Calculated properties

| formula | symmetry | case | theory | remark | result | experimental value |
|---|---|---|---|---|---|---|
| Nb5Ge3B | P63/mcm, No. 193 | - | r2SCAN | - | B_0 199 GPa | - |
| Pb2Bi2O2S3 | C2/m | - | HSE06 | - | calculated band gap 1.56 eV | - |
| InHoO3 | P63cm, No. 185 | (11-20) surface | r2SCAN+rVV10 | - | γ_surf 1.23 J/m² | - |
| Cu6Li | R-3, No. 148 | (11-20) surface | r2SCAN | - | γ_surf 1.47 J/m² | - |
| SnBi2S4 | R-3m, No. 166 | - | rev-vdW-DF2 | - | formation energy -0.43 eV atom⁻¹ | - |
| LiNb2B6 | P6/mmm | (10-10) surface | r2SCAN+rVV10 | - | workfunction 4.27 eV | - |
| Ta3HfSi2 | Fmm2, No. 42 | (0 0 1) surface | r2SCAN | - | γ_surf 2.97 J/m² | - |
| Ge2TeS2 | Cc, No. 9 | start: r²SCAN | GW (G₀W₀@r2SCAN) | - | calculated band gap 2.28 eV | - |
| Zr5Ge2Sb2 | Cmcm, No. 63 | - | r2SCAN+rVV10 | - | B_0 127 GPa | - |
| Mg5SeS4 | R-3m | - | HSE06 | - | atomic volume 18.1 A^3/atom | - |
| ErB2C2 | P4/mbm, No. 127 | (0 0 1) surface | r2SCAN | - | γ_surf 1.81 J/m² | - |
| delta-MoN | P63mc | (10-11) surface | r2SCAN | - | γ_surf 2.33 J/m² | - |
| Sc2TiO5 | Amm2 | - | r2SCAN | - | formation energy -3.66 eV atom⁻¹ | - |
| Sr5Cr2N7 | P-1 | - | r2SCAN | - | net magnetization 0.00 μ_B/atom | - |
| PtTe | R-3m, No. 166 | - | rev-vdW-DF2 | - | formation energy -0.32 eV atom⁻¹ | - |
| fluorite-type In2Au | - | - | r2SCAN | - | density 9.99 g/cm3; E_compound − E_competing phases -60 meV per atom; cohesive energy 3.05 eV atom⁻¹; density of states at the Fermi level 0.33 per eV per atom | density = 10.3 g/cm³ |
| alpha-GaLiO2 | R-3m, No. 166 | - | HSE06 | - | formation energy -2.05 eV atom⁻¹ | - |
| Th5As4Se | Immm, No. 71 | - | phonons alone in r2SCAN, at 300 K | - | r2SCAN electron mean free path at room temperature 7.5 nm | - |
| MnNiLu2O6 | P21/c, No. 14 | - | Boltzmann equation in the hybrid HSE06 | without scattering by spins | anisotropy factor κ_lat(max)/κ_lat(min) at room temperature from the BTE with the HSE06 hybrid functional 1.15; smallest principal value of the HSE06 BTE lattice thermal conductivity tensor at room temperature 5.53 W m-1 K-1; directionally averaged HSE06 κ_L at room temperature 6.02 W m-1 K-1 | - |
| MnGeO3 | C2/c, No. 15 | - | r2SCAN+U | - | shear modulus G 51 GPa; Young's modulus (Y) 133 GPa | - |
| SnZn2GeN4 | Pmn21, No. 31 | - | r2SCANh | - | calculated band gap 1.80 eV | - |
| AlMnCu2 Heusler alloy | Fm-3m, No. 225 | - | r2SCAN | - | formation energy -0.23 eV atom⁻¹ | - |
| Co3Ge | P63/mmc, No. 194 | - | r2SCAN | - | density 9.19 g/cm3; E_compound − E_competing phases 117 meV per atom; cohesive energy 4.43 eV atom⁻¹; density of states at the Fermi level 0.82 per eV per atom | - |
| Ag3O | P-31m, No. 162 | - | r2SCAN | - | formation energy -0.13 eV atom⁻¹ | - |
| CdMg4Se5 | I-4, No. 82 | - | r2SCAN | - | shear modulus G 17 GPa; Young's modulus (Y) 46 GPa | - |
| AgAuTe4 | P2/c | - | r2SCAN+rVV10 | - | hyperbolic window width ΔE 0.00 eV; chroma in the L*a*b* color space 5; lightness L* 79.4; a* -3; b* value 4; integrated solar absorptance A_sol of an optically flat surface 45 % | - |
| In5Cu2Zr4 | P2/m, No. 10 | (1 0 -2) surface | r2SCAN | - | workfunction 4.35 eV | - |
| Al3AgAs2Te2 | Fmm2, No. 42 | - | DD-r2SCANH with spin-orbit coupling | - | calculated band gap 1.94 eV | - |
| HgZn2Se3 | Cc | - | r2SCANh | - | atomic volume 24.7 A^3/atom | - |
| GeAs2Te4 | R-3m, No. 166 | - | r2SCAN+D4 | - | shear modulus G 27 GPa; Young's modulus (Y) 65 GPa | - |
| La4Se7S | P1, No. 1 | - | an optimally tuned hybrid with spin-orbit coupling | - | calculated band gap 0.77 eV | - |
| CuMg30AlO32 | P4/mmm | - | Boltzmann equation in r2SCAN | - | κ_L,max/κ_L,min at room temperature (r2SCAN, BTE) 1.07; lattice thermal conductivity along the least conductive direction at room temperature (BTE, r2SCAN) 20.13 W m-1 K-1; mean relative phonon linewidth at room temperature (BTE, r2SCAN) 0.91 %; orientation-averaged phonon thermal conductivity at room temperature from r²SCAN Boltzmann transport calculations 21.12 W m-1 K-1; mean phonon thermal conductivity κ_ph at room temperature and 20 nm grain size calculated with the r2SCAN functional 7.65 W m-1 K-1 | - |